Mg3Cd2Zn3Se8 [Pm], Al substituting for Zn (site 2 of 3), 1 in 6 by r2SCAN+D3(BJ)-ATM (remark: doubtful) => ΔE<sub>sub</sub> 1.13 eV
BaCrS<sub>2</sub> [P4/nmm], (100) surface plane, 9.1 Å thick film by r2SCAN => density of electronic states g(E) within roughly 0.2 eV on either side of the Fermi level 0.346 states/eV per atom, spin polarization near E<sub>F</sub> 100 %, largest local spin magnetic moment μ<sub>spin</sub> 3.797 μB
Ba3Sr [Cmcm], neutral Sr vacancy, 32-atom cell by r2SCAN => average outward movement of the atoms coordinating the defect site -0.161 Å, largest displacement of a host atom 0.220 Å
ZrTa<sub>3</sub>C<sub>4</sub> [Pmmm], Hf on the Zr site, substitution level 1/4 by mBEEF => density of electronic states g(E) within roughly 0.4 eV on either side of the Fermi level 0.307 states/eV per atom